Compound; Symmetry; Functional; Elastic constant (C44) [GPa]; Elastic constant (C55) [GPa]; Elastic constant (C66) [GPa]; Elastic constant (C14) [GPa]; Elastic constant (C15) [GPa]; Elastic constant (C16) [GPa]
MnP2O7; P-1; r²SCAN+U; 82.0; 74.5; 42.7; 13.0; 19.1; -23.3